Calculated properties

## Ta$_{4}$Nb$_{5}$ [P$\bar{3}$m1], (10$\bar{1}$0) slab, 12.0 Å thick
HISS results
work function: 3.84 eV

## La$_{2}$PdGa$_{10}$, film with its surfaces parallel to the (101) planes, thickness ≈ 13 Å, indices referred to the ordered cell, In substituted for the outermost Ga
HSE12s results
work function: 4.00 eV

## Ta$_{5}$Co [Cmmm], (010) slab, 6.6 Å thick
r2SCAN+rVV10 results
work function: 4.83 eV

## IrZn8 [I4/mmm], (100) surface, 12.2 Å film
r2SCAN results
work function: 4.01 eV

## LaPdSb2 [P4/nmm], (100) surface, 4.5 Å film
HISS+SOC results
work function: 4.20 eV

## TiMoSi$_{4}$ [C2/m], (100) slab, 13.5 Å thick
PBEsol results
work function: 4.57 eV

## BaCoSi [P4/nmm], (100) slab, 5.8 Å thick
r2SCAN+rVV10 results
work function: 2.18 eV

## IrB$_{2}$ [Pmmn], (100) slab, 7.8 Å thick
PBEsol results
work function: 5.25 eV

## SrRh$_{2}$Sn$_{2}$ [I4/mmm], (100) slab, 8.8 Å thick
HISS results
work function: 3.87 eV

## La2SbSe [R-3m], (11-20) surface, 6.6 Å film
PBEsol results
work function: 3.24 eV

## YbTl3, (111) film, about 8 Å thick, with Pt for the outermost Tl
MVS results
remark: doubtful
work function: 3.68 eV

## MgScZr$_{2}$ [P4mm], (110) slab, 4.5 Å thick
MVS results
work function: 3.55 eV

## In2Te, (100) film, about 9 Å thick, with Tl for the outermost In
HSE06 results
work function: 3.62 eV

## VRuO$_{3}$ [P$\bar{1}$], (010) slab, 8.5 Å thick
PBEsol results
remark: doubtful
work function: 4.41 eV

## ScAuCuGa [F-43m], (110) surface, 11.2 Å film
r2SCAN results
work function: 4.06 eV

## Y$_{4}$Ru$_{2}$Ag, film with its surfaces parallel to the (0001) planes, thickness ≈ 8 Å, indices referred to the ordered cell, La substituted for the outermost Y
LDA results
work function: 2.46 eV

## PtS$_{2}$ [Fd$\bar{3}$m], (001) slab, 7.5 Å thick
r2SCAN results
work function: 5.60 eV

## Ca$_{3}$Zn [Pnma], (100) slab, 7.9 Å thick
LDA results
work function: 1.55 eV

## MoVC$_{2}$, film with its surfaces parallel to the (10$\bar{1}$0) planes, around 10 Å in thickness
r2SCAN results
work function: 4.55 eV

## FeNiZn$_{2}$ [P4/mmm], (110) slab, 5.5 Å thick
PBEsol results
work function: 4.54 eV

## ScAl$_{2}$ [P6$_{3}$/mmc], (10$\bar{1}$0) slab, 9.2 Å thick
PBEsol results
work function: 3.74 eV

## Ti$_{3}$Ir [Fm$\bar{3}$m], (110) slab, 6.6 Å thick
rMS-RPBEl results
work function: 4.05 eV

## CuInSn [P4/nmm], (100) slab, 9.0 Å thick
LDA results
work function: 4.49 eV

## Sc$_{4}$BBrCl$_{4}$ [C2/m], (010) slab, 5.3 Å thick
HSE06 results
work function: 2.47 eV

## Sr$_{4}$RhAg$_{2}$ [C2/m], (110) slab, 4.4 Å thick
HSE12 results
remark: doubtful
work function: 2.29 eV

## RuCo$_{2}$Ni$_{2}$Al$_{5}$ [Cm], (11$\bar{2}$0) slab, 8.1 Å thick
PBEsol results
work function: 4.95 eV

## L21 VNi$_{2}$Ga, (110) slab, 4.0 Å thick
r2SCAN results
work function: 4.85 eV

## TaVW$_{4}$ [P4/mmm], (110) slab, 6.7 Å thick
r2SCAN+SOC results
work function: 4.88 eV

## Ag$_{7}$Al$_{3}$ [P$\bar{1}$], (100) slab, 7.8 Å thick
N12 results
work function: 4.02 eV

## YScIr [P$\bar{6}$2m], (10$\bar{1}$0) slab, 12.2 Å thick
r2SCAN+SOC results
work function: 2.93 eV

## ZrTi$_{5}$ [P$\bar{6}$2m], (10$\bar{1}$0) slab, 4.4 Å thick
PBEsol results
work function: 3.37 eV

## SrLaPd$_{2}$As$_{2}$ [P$\bar{3}$m1], (11$\bar{2}$0) slab, 8.6 Å thick
r2SCAN results
work function: 3.94 eV